Task: estimate the GGA-PBEsol result for Lu2MgO6Rh in R-3, #148.
Answer: second-order elastic constant C13 66.48 GPa, second-order elastic constant C33 131.8 GPa, second-order elastic constant C44 48.30 GPa, largest atomic spin magnetic moment 0.384 μ_B, Poisson's ratio from the Hill-averaged bulk and shear moduli 0.290 and longitudinal sound speed in the polycrystalline material 4.871 km s⁻¹

Task: estimate the rVV10 result for Mo5Ta in P2/m, #10.
Answer: electronic DOS in a window of about ±0.4 eV centered on the Fermi energy 0.533 states/eV per atom

Q: What does HSE06 give for Al2AuNb in P4/mmm, #123?
A: The lowest optical-branch frequency at the BZ center (negative for an imaginary mode) is 54.68 1/cm.

Q: What does r²SCAN give for AgAsCl6Cs in C2, #5 (remark: doubtful: the average over energy may be far from the value at the Fermi level itself, and can even change the other way)?
A: The electronic DOS in a window of about ±0.2 eV centered on the Fermi energy is 0.579 states/eV per atom.

Task: estimate the vdW-DF3-opt1 result for B19 PtTi (+4.5% [001] uniaxial strain).
Answer: electronic DOS in a window of about ±0.2 eV centered on the Fermi energy 0.981 states/eV per atom, mean Fermi speed 3.373 10⁵ m/s, energy relative to the unstrained structure 22.19 meV/atom and longitudinal stress in uniaxial tension (+) or compression (−) 9.883 GPa

Task: estimate the DD-r2SCANH result for silver thioarsenate (Ag3AsS4) in I-42m, #121.
Answer: calculated direct gap E_g,dir 1.556 eV

Task: estimate the r²SCAN result for AuNi in Pm-3m, #221 (remark: without LO-TO splitting).
Answer: top zone-centre optical mode 202 1/cm

Task: estimate the DD-r2SCANH result for Na2HfCl2Br4 in C2/m.
Answer: calculated direct gap E_g,dir 6.155 eV

Q: What does OFR2 give for N5TaTi2W2 in P3m1, #156?
A: The electronic DOS in a window of about ±0.2 eV centered on the Fermi energy is 0.415 states/eV per atom.

Q: What does GGA-PBEsol give for Bi4CdGa4Te in R3m, #160 (+3% biaxial strain parallel to (11-20), zero out-of-plane strain) (remark: without LO-TO splitting)?
A: The top zone-centre optical mode is 171 1/cm.

Task: estimate the rVV10 result for phosphorus trichloride (PCl3) in P6_3, #173.
Answer: heat of formation -0.84 eV atom⁻¹

Task: estimate the MACE-MPA-0 (machine-learned potential) result for Bi2Ca2O2Sr3 in P-4m2, #115 (remark: without LO-TO splitting).
Answer: top zone-centre optical mode 391 1/cm

Task: estimate the HSE06 result for Ce2N2S in P-3m1, #164 (fixed Ce2N2Se cell).
Answer: calculated direct gap E_g,dir 2.036 eV

Q: What does MACE-MPA-0 (machine-learned potential) give for CsRb3Mg4Bi4 in I4mm?
A: The V/N is 37.7 Å³ per atom.

Task: estimate the PET-OMat-S (machine-learned potential) result for Sc2Co3Ga in R-3m (+1% uniaxial strain along [1-100]).
Answer: lowest optical-branch frequency at the BZ center (negative for an imaginary mode) 95.93 1/cm

Q: What does SG4 give for Cl2Cs2F4Se in I4/m, #87 (remark: doubtful)?
A: The electron effective mass m* is 2.21 m_0.